Compound  Symmetry  Case  Method  Remark  Substitution energy [eV]
Al2 Bi1 Lu1 O6  R3  Ge_{Bi} defect, 1 in 4  PET-OMat-S+D3(BJ) (machine-learned potential)  -  1.19
SiGe5N8  Cc  S substituting for N (site 6 of 8), 1 in 16  MACE-MPA-0 (machine-learned potential)  -  0.97
Ir1 Nb3  Pm-3n  Au_{Ir} defect, 1 in 8  DFT-PBEsol  -  1.19
H4 Li2 Pt1  I4/mmm  In_{Pt} defect, 1 in 4  PET-OMAD-S+D3(BJ) (machine-learned potential)  -  2.99
Si4Ge3Sn  P3m1  P substituting for Sn, 1 in 4  DFT (LDA)  doubtful: it includes the strain energy of another functional's geometry  0.00
Ga1 Se1 Te1 Tl1  P-6m2  Sb_{Te} defect, 1 in 8  RPBE+D3  doubtful: it includes the strain energy of another functional's geometry  0.99
Al1 As1 In1 P1  P3m1  Si_{As} defect, 1 in 9  PBE+D3(BJ)  doubtful: it includes the strain energy of another functional's geometry  1.40
chalcopyrite CdGeP2  I-42d  Au substituting for Cd, 1 in 8  DFT (LDA)  doubtful: it includes the strain energy of another functional's geometry  0.65
As1 Ga1  I-4m2  Sn_{As} defect, under -3% of biaxial strain in the (001) plane, 1 in 16  PBE+D3  doubtful: it includes the strain energy of another functional's geometry  1.70
Mg3S2Te  P3m1  Zn substituting for Mg (next to 1 S and 3 Te), 1 in 12  RPBE+D3  doubtful: it includes the strain energy of another functional's geometry  0.83
Al1 As1 Ga1 Sb1  R3m  Te_{Sb} defect, 1 in 7  PET-MAD-S 1.6 (machine-learned potential)  -  -0.25
r-TiAl₂  -  Zn_{Al} defect (next to 6 Al and 6 Ti), 1 in 16  DFT-r2SCAN  doubtful: it includes the strain energy of another functional's geometry  0.33
Pt1 S2 Se2 Sn1  P3m1  Cl_{S} defect (site 2 of 2), 1 in 8  BLYP  doubtful: it includes the strain energy of another functional's geometry  -0.69
WMo3S8  Pmm2  Br substituting for S (site 4 of 4), 1 in 16  SCAN  doubtful: it includes the strain energy of another functional's geometry  1.62
alpha-Si3N4  P31c  O substituting for N (site 4 of 4), 1 in 16  PBE+D3  doubtful: it includes the strain energy of another functional's geometry  1.55
Pb3Hf3N8  Imm2  O substituting for N (site 4 of 4), 1 in 16  MACE-MPA-0 (machine-learned potential)  -  -3.52